DFT results

compound  system  functional  remark  result
amorphous SiO2 with one OH group to six Si (modelled as Si36O75H6)  reaction Si-O + HF → Si-F + H-O of one molecule with one Si-O bond, mean over 3 typical bonds  PBE0-D3(BJ) on r2SCAN+rVV10 geometries  the same calculation in r2SCAN+rVV10 missed its lab check on reaction energies; the glass is a bond-switching model; at some sites the attacked bond doesn't fully break  energy of reaction from the separated gas molecule and glass, negative when energetically favored 0.12 eV
Si(100)-(2×1) with two H per dimer, one on each dimer atom  reaction Si-H* + Ru(cymene)(chd) → Si-Ru(chd)(cymene·H)* (Ru(cymene)(chd) = (1,3-cyclohexadiene)(p-cymene)ruthenium), in-plane cell area 1.18 nm²  ωB97M-V//r2SCAN+rVV10  not checked against measurements; the product is barely a minimum  adsorbed-product state energy with respect to the isolated reactants 0.60 eV